## orthorhombic B₄Li₃N₄ (space group Immm)
r2SCAN+rVV10 results
average volume per atom: 8.6 Å³ per atom

## tetragonal As₂LaPd₅Rb₂ (space group I4/mmm)
r²SCAN results
average volume per atom: 23.8 Å³ per atom

## rhombohedral O₃RbSc₁₀ (space group R3m)
r²SCAN results
average volume per atom: 19.9 Å³ per atom

## trigonal Al₂C₂Sr (space group P3̄m1)
r²SCAN results
average volume per atom: 14.1 Å³ per atom

## monoclinic Nb₂O₇Sn₂ (space group C2)
r²SCAN results
average volume per atom: 14.2 Å³ per atom

## PdSnTe (space group P213)
r²SCAN results
average volume per atom: 23.7 Å³ per atom

## orthorhombic Mg₁₆OTe₃₁Zn₁₆ (space group Cmm2)
HSEsol results
average volume per atom: 29.7 Å³ per atom

## GaAlO3 (space group C2/m)
r²SCAN results
average volume per atom: 9.9 Å³ per atom

## Cs4NaBiNbO3 (space group Cmc21)
r2SCAN+rVV10 results
average volume per atom: 37.7 Å³ per atom

## orthorhombic CoGe₂Pr (space group Cmcm)
r²SCAN results
average volume per atom: 18.8 Å³ per atom

## tetragonal NaNb₄SeTa₁₂TeW₅ (space group P4mm)
r²SCAN results
average volume per atom: 18.0 Å³ per atom

## Be13C5N2 (space group R3m)
r²SCAN results
average volume per atom: 6.8 Å³ per atom

## tetragonal HgTe₂Zn (space group P4̄m2)
r2SCAN+rVV10 results
average volume per atom: 31.2 Å³ per atom

## monoclinic Ag₂Al₂AuGa₄Li₃O₁₂ (space group C2/m)
r²SCAN results
average volume per atom: 10.1 Å³ per atom

## orthorhombic AlGe₂Se₃Zr₃ (space group Pmmn)
r²SCAN results
average volume per atom: 19.3 Å³ per atom

## monoclinic Ag₂Ga₂Se₃Te (space group C2)
r2SCAN+rVV10 results
average volume per atom: 25.8 Å³ per atom